Computed values

formula & space group & system & method & remark & result \\
\hline
glassy GeS2 & - & one N2 molecule, at the transition state in the bottleneck of one simulation cell, centered 2.5 Å from the nearest atom of the unperturbed glass, shortest contact N···S 2.93 Å & r2SCAN+rVV10 & a learned potential made the glass & ω_harm of the guest (highest mode, fixed host) 2460 cm-1; 2nd highest harmonic vibrational wavenumber of the guest in the rigid glass 170 cm-1; ω_harm of the guest (3rd highest mode, fixed host) 160 cm-1; 4th highest harmonic frequency of the guest (host atoms fixed) 140 cm-1; 5th highest harmonic frequency of the guest (host atoms fixed) 120 cm-1 \\
single V adatom on the Cu(110) surface & - & - & transition-state theory on RPBE with r2SCAN+rVV10's prefactor & the same calculation in r2SCAN+rVV10 missed its lab check on barriers; the adatom is metastable, as it's lower once it enters or rearranges the surface & single-path hopping rate in the second most favourable direction at 25 °C 2.9e-10 s⁻¹; single-path hopping rate in the second most favourable direction at 100 °C 8.5e-06 s⁻¹; single-path hopping rate in the second most favourable direction at 250 °C 1.0 s⁻¹; single-path hopping rate in the second most favourable direction at 400 °C 680 s⁻¹ \\
dried amorphous SiO2, with strained, exposed Si and 1.4 free OH per nm² & - & C atom (bonded to 3 H and C; one of 3 alike) of intact adsorbed (3-aminopropyl)triethoxysilane, coverage 0.69 per nm² & HSE06 ΔSCF on r2SCAN+rVV10 geometries & its lab check passed, but had no case like this; one small patch, and a learned potential made the glass; the surface is metastable, as it has a lower form & C 1s BE (vs. E_vac of the adsorbate-free surface, one-point calibration to experiment) 290.98 eV \\
c-silicon & - & calcium interstitial (Ca_i), charge 0, spin 1, about C3v symmetry, nucleus: Si with 4 Si at 2.31 to 2.49 Å and 1 Ca at 2.56 Å, 2.56 Å from the atom with the most spin, mean of 3 alike & HSE06 & probably depends on the cell's size & atomic spin population (Voronoi partitioning) 0.031 electrons; l = 0 projected spin population in the atom's PAW sphere 0.010 electrons; p-orbital spin population in the atom's PAW sphere -0.001 electrons; d-orbital spin population in the atom's PAW sphere 0.004 electrons \\
the reaction Ni(iPr-amd)2(g) + 2 SiH2I2(g) → NiSi2(s) + 2 CH3CH(CH3)NCHCH3(g) + 2 C2H2(g) + 2 HCN(g) + 3 H2(g) + 4 HI(g) & - & iPr-amd: N,N'-diisopropylacetamidinate & ωB97M(2) with measured sublimation enthalpies and rev-vdW-DF2's formation energy of the solid & the same calculation in ωB97M-V missed its lab check & reaction enthalpy ΔH at T = 298 K 9.41 eV \\
zinc-blende gallium antimonide & No. 216 & barium dopant on a gallium site (BaGa), μi = μi(pure element) for every species & r2SCAN+rVV10 with HSE06 band edges & an unsure finite-size correction; not converged with the cell's size; not checked against measurements & formation energy for EF in the middle of the band gap 0.80 eV; most stable charge state with the Fermi level at midgap -1 e \\
[Au(C2H3O2)(OH)]- in aqueous media & - & linear, singlet, ligand bound by 1 carboxyl O; ligand, in any protonation state: acetate & B3LYP-D4/C-PCM with 12 explicit outer waters & - & mean coordination bond length ⟨Au–O(carboxyl)⟩ 2.053 Å; mean Au–O(hydroxo) distance 2.017 Å; number of solute–outer water hydrogen bonds with the solute as donor 1; number of solute–outer water hydrogen bonds with the solute as acceptor 6 \\
polar orthorhombic ZrO2 (space group 29) with cation-site Eu at 12.5% and compensating O vacancies on 3.12% of the O sublattice & - & 0 GPa, Zr28Eu4O62 quasirandom supercell, single configuration & r2SCAN & not checked against measurements; a more distorted form of the stress-free polar phase is lower & ε∞ (mean) 4.86 \\
decomposition of SiH3CH3* to SiH2CH3* + H* on Ni/Si-terminated NiSi(111) preloaded with 1.9 (EtCp)/nm² & - & 1.54 nm² surface supercell & harmonic transition-state theory on RPBE//rev-vdW-DF2 & any barrier to entering the layer is left out; no saddle was found on the path & log10 γ (reaction probability per gas-phase collision with the surface, no blocking by the layer, 300 °C) -6.6 \\
breakdown of CF3C(O)CC(CF)O already adsorbed on rhodium (100) into CF3C(O)CCO* and CF* & - & - & r2SCAN+rVV10//rev-vdW-DF2 & not checked against measurements & reaction energy relative to isolated adsorbed species, without coadsorbate interactions -0.55 eV \\
amorphous Ga-Zn oxide (Ga:Zn = 1:1) & - & O atom (bonded to 1 Ga and 3 Zn; 3.03 Å from the defect) at an O vacancy (charge +2; the missing O was bonded to 2 Ga and 2 Zn; nearest metals Ga at 2.2 Å, Zn at 2.4 Å, Zn at 2.5 Å, Ga at 2.6 Å and Ga at 3.2 Å) & r2SCAN & such values missed their lab check; a learned potential made the glass & NQCC C_Q for ¹⁷O 2.07 MHz; quadrupole asymmetry parameter η 0.27 \\
clean Ir(111) single-crystal surface & - & ordered monolayer of the carboxylic acid C12H24O3 (R-COOH → RCOO* + ½ H2, R = 11-hydroxyundecyl), 5.24 × 10¹⁴ molecules/cm², 1 per cell & rev-vdW-DF2 & this kind of calculation missed its lab check; such changes were mostly too negative & work function change upon coating -1.97 eV \\
cubic yttria & No. 206 & yttrium vacancy (VY), at the Y site with 6 O neighbors (average distance 2.28 Å), spin moment 2 μB in the +1 charge state and 1 μB in the 0 charge state & HISS & this method missed its lab check & (+1/0) level relative to the valence band maximum 1.53 eV; donor ionization energy (+1/0) 4.89 eV \\
Si vacancy near the interface of nitrided SiO2 on Si(110) & - & 8.4 Å into the Si from interface 1, Si coordination 4 & HSE06 & one site in one model; this method missed its lab check & thermodynamic charge-state transition energy (0/-1) measured from the valence band top of amorphous SiO2 4.24 eV; depth of the (0/-1) defect level below the conduction band edge of amorphous SiO2 3.23 eV; ε(-1/-2) − E_VBM, Si 0.83 eV; CTL (-1/-2) depth below the Si CBM 0.30 eV; thermodynamic charge-state transition energy (-1/-2) measured from the valence band top of amorphous SiO2 4.30 eV; depth of the (-1/-2) defect level below the conduction band edge of amorphous SiO2 3.17 eV \\
wurtzite gallium(III) nitride & - & oxygen–hydrogen defect pair (O_N–H_i), total magnetic moment 1 μB for q = +1 and 0 μB for q = 0, metastable configuration at q = 0 & DD-r2SCAN & one charge is never the lowest (negative U); the pair isn't bound at some charges & generalised configuration coordinate offset ΔQ between the +1 and 0 charge states 2.48 amu^½ Å; max. atomic displacement, +1/0 0.52 Å \\
tantalum phosphide & No. 109 & decohesion between adjacent (100) planes, NbAs-type structure, a cut that shares one atomic plane's atoms between the two sides, with P outermost on one side and Ta and P on the other & r2SCAN & r2SCAN probably overstates the clean faces' magnetism & normal traction Tn at rigid opening δ = 1.4 Å 25.2 GPa; normal traction Tn at rigid opening δ = 1.9 Å 12.2 GPa; normal traction Tn at rigid opening δ = 2.6 Å 3.71 GPa; normal traction Tn at rigid opening δ = 3.6 Å 0.90 GPa \\
pseudomorphic Si0.5Ge0.5 on Si(001) & - & Si atom (bonded to 2 Si at 2.36 Å and 1 Ge at 2.48 Å; 2.1 Å from the defect's centre; 6.0 Å into the Si0.5Ge0.5 from the interface) at a Ge vacancy (charge -2; 4.9 Å into the Si0.5Ge0.5 from the interface) in a stack & PBEsol ΔSCF on HSE06 geometries & atoms' shifts narrowly missed their lab check; one small model of the interface; the frozen core made Si's shifts 12% too large in test molecules & Si 2p CLS vs. the same atom with the defect absent -0.68 eV; initial-state contribution to the Si 2p core-level shift relative to the same atom without the defect -0.49 eV; contribution of final-state screening to the silicon 2p XPS shift compared with the same atom without the defect -0.19 eV \\
gaseous Cu4(C6H14PSe2)4 (C6H14PSe2 has SMILES CC(C)P(=[Se])([Se-])C(C)C) & - & from the P21/c polymorph, 4 formula units per primitive cell & r2SCAN on an unrelaxed geometry taken from a crystal & - & energy of the S = 1 state relative to the S = 0 state 215 kJ mol⁻¹; energy of the S = 2 state relative to the S = 0 state 506 kJ mol⁻¹ \\
titanium & No. 194 & zirconium on the titanium sublattice at the γus configuration for (10-10) slip by 1/3[-12-10] & r2SCAN & this method probably overstates the magnetism & magnetic moment of the zirconium atom on the lattice site closest to the fault 0.02 μB; m_Zr away from the fault (bulk-like site) 0.00 μB \\
reaction Ru(dmbd)(CO)3* + O* → Ru(CO)3* + CH3C(CH2)C(CH3)CH2O* on Ru(10-15) & - & dmbd: 2,3-dimethylbutadiene & r2SCAN+rVV10//rev-vdW-DF2 & the same calculation in rev-vdW-DF2 missed its lab check; the barrier may be far too high, as the path may not begin at the reactant's lowest pose & activation barrier with respect to the separately adsorbed reactants 2.05 eV \\
4H-silicon carbide & No. 186 & boron–carbon defect pair (BSi–CSi), charge-state-specific ground-state geometry & HSE06 & not checked against measurements & minimum principal component of the elastic dipole tensor for q = 0 (positive = expansive) -23.8 eV; P2 (q = 0), elastic dipole tensor eigenvalue with P1 ≤ P2 ≤ P3 (positive for expansion) -22.5 eV; P1 in the 0 charge state (elastic dipole principal values ordered P1 ≥ P2 ≥ P3, positive for dilatation of the crystal) -12.4 eV \\
penetration of atomic sulfur into the scandium-terminated (010) surface of ScSi & - & axes c < a < b, 1.7 S atoms/nm², from its most stable site up to 2.15 Å deep to that 2.15 to 4.3 Å deep & RPBE on rescaled rev-vdW-DF2 geometries & not checked against measurements; run without spin, though it may be magnetic; metastable, as a structure with a displaced host atom lies over 1 eV lower; a whole plane shifted sideways, so it may depend on the slab's size; a lower route may have been missed; the saddle leads to a state with a displaced host atom; not the effective barrier, as the route passes a lower minimum that would trap the atom & saddle-point energy relative to the initial site, ZPE not included 0.01 eV \\
hafnium monocarbide & No. 225 & gallium dopant on a hafnium site (GaHf) & r2SCAN & - & Bader charge on Ga 1.37 e; local magnetic moment on Ga 0 μB; defect relaxation volume -1.9 Å3; closest Ga-C contact 2.34 Å \\
the gas-phase protolysis SnClI3 + HI → SnI4 + HCl & - & - & transition-state theory with Eckart tunneling on ωB97M-V//ωB97X-D3(BJ) & this method missed its lab check on rates & log₁₀ reaction probability per collision (100 °C, high-pressure limit) -16.5; log₁₀ reaction probability per collision (200 °C, high-pressure limit) -13.9; log₁₀ reaction probability per collision (300 °C, high-pressure limit) -12.1; log₁₀ reaction probability per collision (400 °C, high-pressure limit) -10.9 \\